r²SCAN gives the (100) facet of CoFe7 (I4/mmm, tetragonal) (t_film = 9.9 Å) a surface energy of 2.58 J/m2.
r²SCAN gives the (11-20) surface of Ta2VO6 (P-31m) (5.2 Å film) a surface energy of 1.43 J/m2.
BLYP gives the (110) facet of InPd2 (C2/m, monoclinic) (t_film = 11.1 Å) (remark: doubtful: it includes the strain energy of another functional's geometry) a surface energy of 0.78 J/m2.
PBEsol predicts that the (001) surface of Ag2ClF2 (Fddd) (4.7 Å film) has a surface energy of 0.23 J/m2.
PBEsol predicts that the (110) facet of Al3CoNi3Pt (P4mm, tetragonal) (t_film = 6.0 Å) has a surface energy of 2.05 J/m2.
HISS gives the (100) facet of Au4GaSb2Sn (I4/mmm, tetragonal) (t_film = 14.0 Å) (remark: doubtful: it includes the strain energy of another functional's geometry) a surface energy of 0.41 J/m2.
LDA predicts that the (100) facet of Al2Ni (I4/mmm, tetragonal) (t_film = 10.0 Å) (remark: doubtful: it includes the strain energy of another functional's geometry) has a surface energy of 1.75 J/m2.
PBEsol predicts that the (010) facet of AgAuK2O4 (Amm2, orthorhombic) (t_film = 10.7 Å) has a surface energy of 0.21 J/m2.
SevenNet-0 (machine-learned potential) predicts that the (010) facet of MoTa3W (C2/m, monoclinic) (t_film = 9.1 Å) has a surface energy of 2.65 J/m2.
optB86b-vdW predicts that the (010) facet of BiRhSr (P21/m, monoclinic) (t_film = 11.3 Å) (remark: doubtful: it includes the strain energy of another functional's geometry) has a surface energy of 0.98 J/m2.
HSE06 predicts that the (010) facet of Mo2V3W3 (Immm, orthorhombic) (t_film = 8.7 Å) (remark: doubtful: it includes the strain energy of another functional's geometry) has a surface energy of 3.31 J/m2.
HSE06 predicts that the (010) surface of Cd2Zn3S5 (Cm) (3.9 Å film) has a surface energy of 0.33 J/m2.
HSE06 predicts that the (010) facet of Pt2Ti (Immm, orthorhombic) (t_film = 5.7 Å) (remark: doubtful: it includes the strain energy of another functional's geometry) has a surface energy of 2.72 J/m2.
HSE06 predicts that the (001) facet of P2Ru4Y (P42/mnm, tetragonal) (t_film = 3.7 Å) (remark: doubtful: it includes the strain energy of another functional's geometry) has a surface energy of 2.26 J/m2.
MS0 predicts that the (11-20) facet of FeSbZr (P63mc, hexagonal) (t_film = 8.6 Å) (remark: doubtful: it includes the strain energy of another functional's geometry) has a surface energy of 1.42 J/m2.
HSE06 gives the (110) facet of Au2Ge2Sr (P4/nmm, tetragonal) (t_film = 4.4 Å) (remark: doubtful: it includes the strain energy of another functional's geometry) a surface energy of 0.71 J/m2.
HSE06 gives the (100) surface of CaAl2Se4 (I422) (7.4 Å film) a surface energy of 0.11 J/m2.
PET-OMAD-S (machine-learned potential) predicts that the (10-10) facet of AsS2Y3 (P-3m1, trigonal) (t_film = 10.2 Å) has a surface energy of 1.25 J/m2.
LDA predicts that the (10-10) facet of beta-CN2Sr (R-3m, rhombohedral) (t_film = 6.8 Å) (remark: doubtful: it includes the strain energy of another functional's geometry) has a surface energy of 0.92 J/m2.
r²SCAN predicts that the (100) facet of Bi2La2PSc2 (I4/mmm, tetragonal) (t_film = 7.3 Å) has a surface energy of 0.83 J/m2.
HISS predicts that the (110) facet of AlNb3Ru4 (P4/mmm, tetragonal) (t_film = 8.7 Å) (remark: doubtful: it includes the strain energy of another functional's geometry) has a surface energy of 2.48 J/m2.
mBEEF predicts that the (110) facet of ordered Mg0.5Zn0.5La (P4/mmm, tetragonal) (t_film = 10.7 Å) (remark: doubtful: it includes the strain energy of another functional's geometry) has a surface energy of 0.76 J/m2.
PBEsol gives the (100) facet of CNaNpO5 (Pmn21, orthorhombic) (t_film = 7.3 Å) a surface energy of 0.91 J/m2.
r²SCAN predicts that the (100) surface of Bi2Se3 (P21/m) (7.2 Å film) has a surface energy of 0.11 J/m2.